| Formula | System | Method | Remark | Mean energy of the majority-spin V d level in the conduction band (above the valence band edge) [eV] | Bottom of the majority-spin V d level in the conduction band (above the valence band edge) [eV] | Top of the majority-spin V d level in the conduction band (above the valence band edge) [eV] | Filling of the majority-spin V d level in the conduction band [%] | Share on V of the majority-spin V d level in the conduction band [%] |
|---|---|---|---|---|---|---|---|---|
| 4H-SiC:V (P63mc, [V] = 1.3×10²¹ cm⁻³, 2.78% of C sites) | supercell with periodic neutral dopants, hexagonal site, 4 nearest-neighbour Si, lattice vectors of the undoped host (r2SCAN), site symmetry m, scalar-relativistic (no SOC) | LAK on r2SCAN geometries | not checked against measurements; another form is close in energy, and other methods may prefer it | 3.82 | 3.35 | 4.54 | 0.0 | 46 |
| germanium (space group Fd-3m) substitutionally doped with vanadium to 3.4×10²⁰ atoms/cm³ (0.781 atomic percent) | non-SOC calculation, ordered array of neutral impurities, host at its undoped r2SCAN lattice constants, conduction band edge defined at L | TASK on r2SCAN geometries | not checked against measurements | 1.13 | 0.81 | 1.43 | 0.0 | 50 |
| heavily vanadium-doped SiGe (F-43m, 1.5×10²¹ dopant atoms/cm³ on 6.25% of the germanium sites) | non-SOC calculation, ordered alloy host at its undoped r2SCAN lattice constants, periodic neutral impurity array | r2SCAN meta-GGA | not checked against measurements | 1.30 | 0.95 | 1.96 | 0.0 | 54 |